First-principles data

diffusion of the Ti vacancy along the Σ13 (510)[001] symmetric tilt grain boundary in rock-salt TiN was studied in RPBE (remark: not checked against measurements), where its point-defect segregation energy from bulk TiN (negative if exothermic) equals -0.52 eV.